Simulation summary

1. amorphous HfO2 surface bearing 6.7 OH groups per nm², reaction Hf(NMe2)4 → HfC8H24N4(H)* (in which the surface's O-H bond parts, with what it took from the surface in brackets; Hf(NMe2)4 = tetrakis(dimethylamido)hafnium) at a full inhibitor layer of phenylphosphonic acid (bound by PhPO3H2 + OH* → PC6H5O3* + H* + H2O; 3.3 per nm²), supercell area of 1.19 nm²: optB88-vdW//r²SCAN+rVV10 (remark: not checked against measurements; one patch of a glass that a learned potential made) transition-state energy relative to the separated reactants 0.02 eV, reaction barrier from the adsorbed state 1.31 eV, E(adsorbed products) − E(separated reactants) -0.83 eV
2. clean TiN(100) surface, Mo(CO)6 adsorbed on a full inhibitor layer of butanethiol (bound by BuSH → C4H9S* + ½ H2; 5.6 per nm²), supercell area of 1.78 nm²: r²SCAN+rVV10 (remark: its electronic state is in doubt; the reference layer relaxed to a lower form) minimum O(molecule)–H(inhibitor) distance 2.52 Å, vertical position of the precursor's Mo atom relative to the topmost non-hydrogen atom of the unperturbed layer, positive above 4.0 Å, net molecular charge in the adsorbed state (Bader partitioning) -0.02 e